PBEsol predicts that Ti2Co3NiAl6 in I4mm (at 1.5 GPa) has a volume of 12.7 Å³ per atom.
r²SCAN gives Ta3Nb3As3Sb2P in C2 (remark: without LO-TO splitting) a top zone-centre optical mode of 347 1/cm.
LDA gives MgTiFe4 in F-43m (remark: doubtful) a density of states within about 0.2 eV of the Fermi energy of 0.826 states/eV per atom, a spin polarisation in the vicinity of the Fermi level of 21.78 % and a largest single-site spin moment (m_max) of 1.601 μB.
PBEsol predicts that MgZnSSe in R3m (under 1.5 GPa) has an εs of 8.2.
r²SCAN gives Y2PtSi in Amm2 a bulk resistivity at room temperature of 53.2 μΩ·cm.
CAM-B3LYP predicts that InGa3AlAs2Sb3 in Cm has a calculated band gap of 3.36 eV.
rVV10 gives CaLa2Al2 in Cmmm a density of states within about 0.2 eV of the Fermi energy of 1.326 states/eV per atom.
r²SCAN predicts that La2Rh4NiPdB2 in I4/mmm (+3% uniaxial strain along [001]) has an a of 5.989 Å, a c-axis lattice parameter of 8.652 Å, a density of 9.375 g/cm3, a mean NN distance of 2.291 Å, a minimum distance from Ni to its nearest neighbors of 2.056 Å and a largest Ni–ligand distance in the first coordination shell of 2.056 Å.